DFT results

## Y diffusion in the Rh bulk
DFT (r2SCAN) results
remark: this method missed its lab check
migration barrier of the Y_Rh–V_Rh complex: 1.80 eV